First-principles data

Q: What does r2SCAN+D3(BJ) give for Cu₂SrO₄ (I4₁/a)?
A: The electron effective mass m* is 6.16 m_0.

Q: What does mBEEF give for ZnCd₂F₆ (P3̄m1)?
A: The electron effective mass m* is 0.38 m_0.

Q: What does rMGGAC give for magnesium boron nitride (P4/mmm)?
A: The electron effective mass m* is 0.32 m_0.

Q: What does OFR2 give for AlZnSbTe (R3m)?
A: The electron effective mass m* is 0.13 m_0.

Task: estimate the DFT (PBEsol) result for B₈As₇P (P3m1).
Answer: electron effective mass m* 0.31 m_0

Task: estimate the DFT (PBEsol) result for Fr2NaInF6 (Fm-3m).
Answer: electron effective mass m* 0.46 m_0

Q: What does WC give for Al₂Ga₃InP₆ (P3m1)?
A: The electron effective mass m* is 0.17 m_0.

Q: What does rVV10 give for InGaSSe2 (R3m) (remark: doubtful: the gap is so narrow that the bands may be inverted)?
A: The electron effective mass m* is 0.08 m_0.

Task: estimate the r2SCAN+D3(BJ)-ATM result for ZrAg₂F₆ (P3̄1m).
Answer: electron effective mass m* 0.65 m_0

Q: What does LAK give for AlSn3C3N (Pm)?
A: The electron effective mass m* is 0.19 m_0.

Task: estimate the DFT (r2SCAN) result for InCs₂P (Amm2).
Answer: electron effective mass m* 0.84 m_0

Task: estimate the TASK result for LiMgSb (P63mc).
Answer: electron effective mass m* 0.41 m_0

Q: What does hybrid DFT (HSE06) give for Zn₂CsRbAs₂ (P3̄m1)?
A: The electron effective mass m* is 0.10 m_0.

Task: estimate the hybrid DFT (HSE06) result for PbMg₂S₃ (P3̄m1).
Answer: electron effective mass m* 0.39 m_0

Q: What does BEEF-vdW give for Pb₄AtI₇ (Cm)?
A: The electron effective mass m* is 0.38 m_0.

Q: What does MGGAC give for yttrium(III) selenide (C2/m) (remark: doubtful)?
A: The electron effective mass m* is 0.43 m_0.

Task: estimate the MS1 result for SnSrS₂ (Pm).
Answer: electron effective mass m* 0.24 m_0

Q: What does DFT (PBEsol) give for ZnCd₂Se₂Te (P3m1)?
A: The electron effective mass m* is 0.06 m_0.

Q: What does HISS+SOC give for Li₄Rb₂PSb (Pmm2)?
A: The electron effective mass m* is 0.28 m_0.

Q: What does DFT (PBEsol) give for CdK₂SiTe₄ (I4̄2m)?
A: The electron effective mass m* is 0.33 m_0.

Q: What does mBEEF give for Ca2CdTeO6 (Fm-3m)?
A: The electron effective mass m* is 0.28 m_0.

Q: What does sX-LDA give for Li2ZnCdIn2Se6 (P1)?
A: The electron effective mass m* is 0.17 m_0.

Task: estimate the r2SCAN+SOC result for PbRaLi₂Se₄ (I4̄2m).
Answer: electron effective mass m* 0.46 m_0

Task: estimate the DFT (LDA) result for Ga₂Se₅ (I4/m).
Answer: electron effective mass m* 0.18 m_0